Calculated properties

Crystal & Functional & Remark & E$_{seg}$ relative to the most stable bulk Ru site (negative = bound) [eV] \\
\hline
N diffusion along the (11-21)[1-100] symmetric tilt grain boundary in hcp Ru & r²SCAN & this method missed its lab check & -0.54 \\